{"compound": "uranium iron boride UFeB4", "space_group": "Pbam, no. 55", "method": "r2SCAN meta-GGA", "m(U) [Bohr magnetons]": 1.28, "m(Fe) [Bohr magnetons]": 1.35}
{"compound": "NaCoH2BP2O9", "space_group": "P2_1/c, no. 14", "method": "r²SCAN+U", "m(Co) [Bohr magnetons]": 2.62}
{"compound": "silver plutonium oxide Ag2PuO4", "space_group": "Cmmm, no. 65", "method": "r²SCAN+U", "m(Pu) [Bohr magnetons]": 1.67}
{"compound": "U-Ru-Ga compound URuGa", "space_group": "P-62m, no. 189", "method": "r2SCAN meta-GGA", "m(U) [Bohr magnetons]": 1.87}
{"compound": "sodium magnesium titanium fluoride NaMg2TiF8", "space_group": "Cmmm, no. 65", "method": "r²SCAN+U", "m(Ti) [Bohr magnetons]": 0.72}
{"compound": "Sc-Co-Zn compound ScCo5Zn7", "space_group": "Imm2, no. 44", "method": "r2SCAN meta-GGA", "m(Sc) [Bohr magnetons]": -0.10}
{"compound": "Ti4FeNi", "space_group": "F-43m", "method": "r2SCAN meta-GGA", "m(Fe) [Bohr magnetons]": -2.16, "m(Ni) [Bohr magnetons]": 0.10}
{"compound": "ScZrFeCo", "space_group": "P4mm", "method": "r2SCAN meta-GGA", "m(Sc) [Bohr magnetons]": -0.05, "m(Zr) [Bohr magnetons]": -0.10, "m(Fe) [Bohr magnetons]": 1.47, "m(Co) [Bohr magnetons]": -1.29}
{"compound": "Mo-Cr-Ir compound MoCrIr6", "space_group": "P4/mmm, no. 123", "method": "r2SCAN meta-GGA", "m(Mo) [Bohr magnetons]": 0.30, "m(Cr) [Bohr magnetons]": 2.63}
{"compound": "Mg-V-Rh-Ir compound MgVRhIr", "space_group": "P4mm, no. 99", "method": "r2SCAN meta-GGA", "m(V) [Bohr magnetons]": 0.78}
{"compound": "Ni14GaAl", "space_group": "P4/mmm", "method": "r2SCAN meta-GGA", "m(Al) [Bohr magnetons]": -0.04}
{"compound": "NaVP2S6", "space_group": "Fdd2, no. 43", "method": "r2SCAN meta-GGA", "m(V) [Bohr magnetons]": 1.73}
{"compound": "GdScGe2O7", "space_group": "C2, no. 5", "method": "r2SCAN meta-GGA", "m(Gd) [Bohr magnetons]": 6.85}
{"compound": "lanthanum manganite", "space_group": "Pnma, no. 62", "method": "r²SCAN+U", "m(Mn) [Bohr magnetons]": 3.50, "measured": "ordered moment = 3.7 μB (orthorhombic, for Mn, 4.2 K)"}
{"compound": "Eu3AsBr3", "space_group": "Pm-3m, no. 221", "method": "r²SCAN+rVV10", "m(Eu) [Bohr magnetons]": 6.86, "m(As) [Bohr magnetons]": -0.13}
{"compound": "Ti-Ta-Nb compound TiTa2Nb", "space_group": "F-43m, no. 216", "method": "r2SCAN meta-GGA", "m(Ti) [Bohr magnetons]": 0.74, "m(Nb) [Bohr magnetons]": 0.16}
{"compound": "europium iridium oxide Eu3IrO7", "space_group": "Cmcm, no. 63", "method": "r2SCAN meta-GGA", "m(Ir) [Bohr magnetons]": -0.90}
{"compound": "Mg-Ti-Zn compound Mg2TiZn6", "space_group": "P6/mmm, no. 191", "method": "r2SCAN meta-GGA", "m(Ti) [Bohr magnetons]": 0.99}
{"compound": "V12MnAl3", "space_group": "Pmmm", "method": "r2SCAN meta-GGA", "m(Mn) [Bohr magnetons]": -2.46}
{"compound": "Li6CuB4O10", "space_group": "P-1, no. 2", "method": "r²SCAN+U", "m(Cu) [Bohr magnetons]": 0.71}
{"compound": "francium ruthenium bromide Fr2RuBr6", "space_group": "Fm-3m, no. 225", "method": "r²SCAN+rVV10", "m(Ru) [Bohr magnetons]": 1.42, "m(Br) [Bohr magnetons]": 0.04}
{"compound": "Rh2NiSb", "space_group": "Pmmn", "method": "r2SCAN meta-GGA", "m(Rh) [Bohr magnetons]": 0.17, "m(Ni) [Bohr magnetons]": 0.66}
{"compound": "potassium magnesium vanadium bromide K2MgVBr6", "space_group": "P2_1/c, no. 14", "method": "r²SCAN+U+rVV10", "m(V) [Bohr magnetons]": 2.60}
{"compound": "Rb3CeV2O8", "space_group": "P-3m1", "method": "r²SCAN+U", "m(Ce) [Bohr magnetons]": 0.94}
{"compound": "lithium manganese plutonium selenide Li3Mn2PuSe6", "space_group": "C2/m, no. 12", "method": "r2SCAN meta-GGA", "m(Mn) [Bohr magnetons]": 4.16, "m(Pu) [Bohr magnetons]": 4.42}
{"compound": "K4NaMn3Br12", "space_group": "Im-3m", "method": "r²SCAN+U+rVV10", "m(Mn) [Bohr magnetons]": 4.36}
{"compound": "V-Cr-Fe compound V6Cr5Fe", "space_group": "Immm, no. 71", "method": "r2SCAN meta-GGA", "m(Fe) [Bohr magnetons]": 1.89}
{"compound": "CmAuAl4Ge2", "space_group": "R-3m", "method": "r2SCAN meta-GGA", "Cm magnetic moment [Bohr magnetons]": 6.84}
{"compound": "BaMnNpO5", "space_group": "C2/c", "method": "r²SCAN+U", "m(Mn) [Bohr magnetons]": 3.96, "m(Np) [Bohr magnetons]": 1.23}
{"compound": "KNpO2(NO3)3", "space_group": "C2/c, no. 15", "method": "r²SCAN+U", "m(Np) [Bohr magnetons]": 0.79}
{"compound": "CoPdCu", "space_group": "P4/nmm", "method": "r2SCAN meta-GGA", "m(Co) [Bohr magnetons]": 2.15, "m(Pd) [Bohr magnetons]": 0.13}
{"compound": "Nb-Ni-Al compound Nb2Ni3Al", "space_group": "P6_3/mmc, no. 194", "method": "r2SCAN meta-GGA", "m(Nb) [Bohr magnetons]": 0.55, "m(Ni) [Bohr magnetons]": 0.40}